Q: What does SCAN+rVV10 give for Rb2ScAlF4Cl4 [I4/mmm]?
A: The hole effective mass m_h* harmonically averaged over directions is 1.612 m₀ and the mixing energy relative to RbScF2Cl2 and RbAlF2Cl2 in the P4/mmm structure is -14.59 meV/atom.

Task: estimate the r2SCAN result for tetragonal SnGe2SiTe8 [P-4] (remark: doubtful: it relaxed to a cell whose proportions differ from the given one's by over 8%).
Answer: hole effective mass m_h* harmonically averaged over directions 0.416 m₀